First-principles data

Task: estimate the rVV10 result for triclinic C16H22O8 (P-1) (1 GPa).
Answer: CBM effective mass 7.39 m0

Q: What does HSE06+D3 give for XeF2 (I4/mmm) (+1.5% uniaxial strain along [001], other dimensions held)?
A: The CBM effective mass is 1.54 m0.

Q: What does GLLB-SC give for tetragonal BePb3S4 (I-42m)?
A: The CBM effective mass is 0.94 m0.

Q: What does PBEsol+SOC give for CuPt-ordered Ga2PAs (R3m) (at 1 GPa)?
A: The CBM effective mass is 0.10 m0.

Q: What does AM05 give for trigonal Cd5ZnS3Se3 (P3m1) (biaxial ε_∥ = -0.75%, (10-10) plane)?
A: The CBM effective mass is 0.10 m0.

Task: estimate the GGA-PBEsol result for rhombohedral BiIn2FeO6 (R3) (remark: not the ground state; doubtful).
Answer: CBM effective mass 2.15 m0

Q: What does MS1 give for monoclinic Li3CrH6 (C2/m) (remark: doubtful)?
A: The CBM effective mass is 1.23 m0.

Q: What does r2SCAN meta-GGA give for Hg2Sn2S3Te (Cm) (remark: doubtful: the gap is so narrow that the bands may be inverted)?
A: The CBM effective mass is 0.27 m0.

Q: What does rev-vdW-DF2 give for orthorhombic ScHSSe (Cmc21) ((010) plane strained biaxially by +3%, remaining dimensions unchanged)?
A: The CBM effective mass is 1.11 m0.

Task: estimate the GGA-PBEsol result for ScBiO4 (Cmmm) (at 2 GPa) (remark: doubtful: the gap is so narrow that the bands may be inverted).
Answer: CBM effective mass 0.22 m0

Q: What does r2SCAN meta-GGA give for 1T-HfS2 (P-3m1)?
A: The CBM effective mass is 0.60 m0.

Q: What does MS0 give for rhombohedral YAlCO (R-3m) (-2.4% [11-20] uniaxial strain, lateral dimensions fixed)?
A: The CBM effective mass is 0.40 m0.

Q: What does GGA-PBEsol give for tetragonal BaLa2MgS5 (I4/mcm) (+2% [110] uniaxial strain, lateral dimensions fixed)?
A: The CBM effective mass is 0.47 m0.

Task: estimate the rev-vdW-DF2 result for triclinic Mo2O2ICl7 (P1) (biaxial ε_∥ = -0.75%, (100) plane).
Answer: CBM effective mass 1.21 m0

Task: estimate the EV93 result for monoclinic K2NaAg3C6 (C2/m).
Answer: CBM effective mass 0.55 m0

Q: What does GGA-PBEsol give for Pb4SrTe5 (R-3m) (+0.8% biaxial strain in the (0001) plane)?
A: The CBM effective mass is 0.16 m0.